First-principles data

MgPb7Se8 (space group P-1), neutral missing Se atom (site 2 of 4), 32-atom supercell, referenced to the pure elements by PBEsol -> defect formation energy 2.23 eV
hexagonal ZrO, substitutional Re on the Zr site (3-fold site), substituted fraction x = 1/18 by r2SCAN (remark: doubtful) -> mean dopant-site bond length (CN = 3) 2.246 Å